InGaZnO$_4$ quenched into the amorphous state at 270 K ps⁻¹, O atom (bonded to 1 In and 3 Ga; 3.80 Å from the defect) at interstitial H (charge +1; as a hydroxyl; nearest metals Ga at 2.3 Å, Ga at 2.5 Å, In at 3.2 Å, Ga at 3.4 Å and In at 3.5 Å) | r2SCAN (remark: not checked against measurements; a learned potential made the glass; includes a lasting rearrangement of the glass; without the cell's charged background, about 0.2 eV higher per unit of positive charge; with the core hole its sign may differ) | initial-state ΔBE(O 1s) vs. the O mean in the defect-free film: 0.45 eV | initial-state O 1s core-level binding energy shift relative to the same atom in the defect-free structure: -0.05 eV
monoclinic gallium sesquioxide, point defect $\mathrm{v_{Ga}}$, Ga site type: 4 × O at mean 1.84 Å, spin polarization 2 μB at q = -1 and 1 μB at q = -2, metastable minimum used for q = -2 | r2SCAN + one-dimensional multiphonon theory with HSE06 coupling (remark: one charge is never the lowest (negative U); the carrier changes its orbital on the way; the host also self-traps holes; from an extrapolated curve; other routes probably dominate; such values missed their lab check badly, and real capture can be far faster) | direct multiphonon hole capture cross-section at 300 K, charge state -2: 2.7e-15 cm²
Al(CH$_3$)Cl(ads) → Al(CH$_3$)(ads) + Cl(ads) on Al-terminated θ-phase CuAl$_2$(001) | RPBE//rev-vdW-DF2 (remark: this method puts whole depositions too far uphill) | ΔE$_{rxn}$ (species adsorbed separately): 0.20 eV
gas-phase negative ion formation via e⁻ + CHFI$_2$ → CFI$_2$ + H⁻ | ωB97M-V//ωB97X-D3(BJ) (remark: not checked against measurements) | E$_{th}$ (thermochemical, 0 K): 3.26 eV